Calculated properties

K4AuICl2 in P2/m by r2SCAN+rVV10 shifted to the HSE06 gap => refractive index n for 589 nm light polarised normal to (001) 1.84, refractive index at 589 nm for light polarized along a 1.86, n_b(589 nm) 1.88
Ca2BiTaO6 (calcium bismuth tantalum oxide) in Cmc21 by r2SCAN shifted to the HSE06 gap => refractive index at 589 nm for light polarized along a 2.01, n_b(589 nm) 1.96, n (E ∥ c, λ = 589 nm) 2.06
K5IO6 in C2/m by r2SCAN shifted to the HSE06 gap => refractive index at 589 nm for light polarized at 5° to a 1.68, n_b(589 nm) 1.69, refractive index at 589 nm approximately along c* 1.70
ScVO3 (scandium vanadium oxide) in Pnma by r2SCAN+U shifted to the HSE06 gap => refractive index at 589 nm for light polarized along a 2.55, n_b(589 nm) 2.11, n (E ∥ c, λ = 589 nm) 2.49
Sr3Mn2TaO9 in P-3m1 by r2SCAN+U shifted to the HSE06 gap => n(E ⊥ c) at 589 nm 2.78, n (E ∥ c, λ = 589 nm) 2.56
Ra3Nb2VO9 (radium niobium vanadium oxide) in P-3m1 by r2SCAN+U shifted to the HSE06 gap => n(E ⊥ c) at 589 nm 3.20, n (E ∥ c, λ = 589 nm) 3.59
KCuScCl6 (potassium copper scandium chloride) in C2 by r2SCAN+rVV10 shifted to the HSE06 gap => index of refraction at 589 nm for light polarized 41° from the c-axis 1.69, refractive index at 589 nm for light polarized at 46° to a 1.80, n_b(589 nm) 1.83
C11H7N5 in Cc by r2SCAN+rVV10 shifted to the HSE06 gap => refractive index at 589 nm approximately along c* 1.53, n_b(589 nm) 2.07, refractive index at 589 nm for light polarized at 3° to a 2.30
GaSbS3 in Pnma by r2SCAN+rVV10 shifted to the HSE06 gap => refractive index at 589 nm for light polarized along a 3.18, n_b(589 nm) 3.42, n (E ∥ c, λ = 589 nm) 3.06
LiCoSe2 (lithium cobalt selenide) in P-3m1 by r2SCAN shifted to the HSE06 gap => n(E ⊥ c) at 589 nm 4.99, n (E ∥ c, λ = 589 nm) 3.35
Cs2PuAs2O6 in C2/m by r2SCAN+rVV10 shifted to the HSE06 gap => refractive index n for 589 nm light polarised normal to (001) 1.86, n_b(589 nm) 2.07, refractive index at 589 nm for light polarized along a 2.09
Gd2H4Se in R-3m by r2SCAN shifted to the HSE06 gap => n(E ⊥ c) at 589 nm 2.91, n (E ∥ c, λ = 589 nm) 2.74